Computed values

missing O atom with N added, near the boundary of amorphous HfO2 on amorphous SiO2, 0.3 angstroms inside the HfO2 (amorphous) from interface 1 by HISS (remark: one site in one model; a metastable level in HSE06; the same calculation in HSE06 missed its lab check) → transition level above valence band of amorphous HfO2 (+1/0) 2.06 eV, transition level above valence band of amorphous HfO2 (0/-1) 2.22 eV
Al on Hf's site near the interface of amorphous HfO2 on amorphous Al2O3, 2.2 Å into the amorphous HfO2 from interface 2, at a site bonded to 6 O by DFT-r2SCAN (remark: one site in one model; a metastable level in HSE06; not converged with the cell's size; the same calculation in HSE06 missed its lab check) → transition level above valence band of amorphous HfO2 (0/-1) 0.65 eV
O-site N near the a-HfO2/a-InGaZn4O7 interface, 5.5 Å deep in the a-HfO2 layer measured from interface 2, bonded to 4 Hf by DFT-HSE06 (remark: one site in one model; one charge is only metastable; includes a wider rearrangement of the stack; not converged with the cell's size; this method missed its lab check) → transition level above valence band of amorphous HfO2 (+2/+1) 2.37 eV, transition level below conduction band of amorphous HfO2 (+2/+1) 3.18 eV, transition level above valence band of amorphous InGaZn4O7 (+1/0) 2.77 eV, transition level below conduction band of amorphous InGaZn4O7 (+1/0) -0.29 eV, transition level above valence band of amorphous HfO2 (+1/0) 2.63 eV, transition level below conduction band of amorphous HfO2 (+1/0) 2.93 eV